Calculated properties

When H2 on the Si-terminated (10-12) surface of TaSi2 precovered with 15.7 H/nm² (1.53 nm² cell) is calculated with rev-vdW-DF2 (remark: the surface itself rearranges; the layer rearranges into a lower form than its reference; the search may have missed a lower arrangement of the layer), the H-H bond length within the adsorbate is 0.75 Å.